DFT results

Q: What does r2SCAN molecular dynamics give for the recoil ejection of HfF4 from the surface of m-HfO2(-111) surface, modified from bare by replacing O with 2 F (5.3 nm⁻²) (outward-normal kick to the whole HfF4 group incl. shared ligands, 3 Hf-O, 1 Hf-F and 4 F-Hf bonds to the surface, Hf 1.86 Å below the highest atom, 1.31 nm² cell, 0 K) (remark: not checked against measurements)?
A: The estimated residual outward kinetic energy of HfF3 after escape, for a recoil energy of 16.23 eV is 0.56 eV and the estimated residual outward kinetic energy of HfF3 after escape, for a recoil energy of 22.66 eV is 8.13 eV.